{"compound": "amorphous InGaZnO4 of low density (4.75 g/cm³)", "system": "24 In atoms, defect-free, quenched sample 2", "method": "LAK on r²SCAN geometries", "remark": "such values missed their lab check, which had only other elements; a learned potential made the glass", "mean size of the quadrupole coupling C_Q of ¹¹⁵In (over all) [MHz]": 211, "mean size of the quadrupole coupling C_Q of ¹¹⁵In (over the 4 bonded to 4 O) [MHz]": 188, "mean size of the quadrupole coupling C_Q of ¹¹⁵In (over the 15 bonded to 5 O) [MHz]": 200, "mean size of the quadrupole coupling C_Q of ¹¹⁵In (over the 5 bonded to 6 O) [MHz]": 259}
{"compound": "amorphous In-Ga-Zn-O (In:Ga:Zn = 4:2:3)", "system": "32 In atoms, no defects, quench #5", "method": "LAK on r²SCAN geometries", "remark": "such values missed their lab check, which had only other elements; a learned potential made the glass", "mean size of the quadrupole coupling C_Q of ¹¹⁵In (over all) [MHz]": 197, "mean size of the quadrupole coupling C_Q of ¹¹⁵In (over the 15 bonded to 5 O) [MHz]": 207, "mean size of the quadrupole coupling C_Q of ¹¹⁵In (over the 16 bonded to 6 O) [MHz]": 178}